Formula	Symmetry	Case	Theory	Result	expt.
tetragonal copper aluminate (CuAl2O4)	No. 132	-	r²SCAN+U+rVV10	mass per unit volume 3.72 g/cm^3; energy relative to the most stable decomposition products 195 meV/atom	CuAl2O4 (spinel, Fd-3m): density 4.625 g/cm³ (X-ray density)
cubic MgTi2Te4	No. 227	-	r²SCAN+rVV10	mass per unit volume 5.13 g/cm^3; energy relative to the most stable decomposition products 73 meV/atom; cohesive energy per atom 3.94 eV per atom; total DOS at the Fermi energy 0.35 per eV per atom	-
AuInMoS4	P2	-	r²SCAN+rVV10	mass per unit volume 5.63 g/cm^3; energy relative to the most stable decomposition products 97 meV/atom; cohesive energy per atom 4.16 eV per atom; total DOS at the Fermi energy 0.05 per eV per atom	-
tetragonal CrIrPt2	No. 123	-	r²SCAN	mass per unit volume 18.27 g/cm^3; cohesive energy per atom 5.74 eV per atom; total DOS at the Fermi energy 1.055 per eV per atom	-
tetragonal V3CrFe2	No. 123	-	r²SCAN	mass per unit volume 6.84 g/cm^3; energy relative to the most stable decomposition products 11 meV/atom; cohesive energy per atom 4.54 eV per atom; total DOS at the Fermi energy 0.62 per eV per atom	-
tetragonal Y2InGe2	No. 127	-	r²SCAN	mass per unit volume 6.38 g/cm^3; energy relative to the most stable decomposition products -2 meV/atom; cohesive energy per atom 4.49 eV per atom; total DOS at the Fermi energy 0.45 per eV per atom	-
orthorhombic MgTa2O4	No. 58	no spin	r²SCAN	mass per unit volume 9.63 g/cm^3; cohesive energy per atom 6.86 eV per atom	-
CaYCo2N2	P-4m2	-	r²SCAN	mass per unit volume 5.19 g/cm^3; energy relative to the most stable decomposition products 163 meV/atom; cohesive energy per atom 5.05 eV per atom; total DOS at the Fermi energy 0.30 per eV per atom	-